Calculated properties

Compound, Case, Theory, Remark, Result
"HCl-exposed β-Si3N4(0001) with 6.0 OH/nm² and 6.0 NH/nm², after 4.0 HCl/nm² had adsorbed", 1.50 nm² cell, r2SCAN+rVV10, "a rebuilt layer, which a real surface needn't reach; from a provisional projection; the starting surface has a lower form", "average N-Si back-bond ICOHP before surface modification (bonds that stay intact, surface N that receives 1 added H) -8.28 eV; mean ICOHP per intact N–Si back bond in the modified surface, surface N carrying 1 added H -7.05 eV"
"HBr-covered Si(111)-(2×2) adatom–rest-atom reconstruction (3.9 HBr per nm², starting from the bare surface)", 1.53 nm² cell, r2SCAN+rVV10, "a rebuilt layer, which a real surface needn't reach; from a provisional projection", "initial-state average ICOHP of the back bonds to Si left unbroken, for surface Si that gains 1 added Br neighbors -5.07 eV; post-modification mean ICOHP of surviving Si-Si back bonds at surface Si bonded to 1 added Br -5.46 eV"
"initially bare 4H-SiC(11-20), after adsorbing 0.9 HBr per nm²", 1.07 nm² cell, r2SCAN+rVV10, from a provisional projection, "average C-Si back-bond ICOHP before surface modification (bonds that stay intact, surface C that receives 1 added H) -8.53 eV; mean ICOHP per intact C–Si back bond in the modified surface, surface C carrying 1 added H -7.25 eV"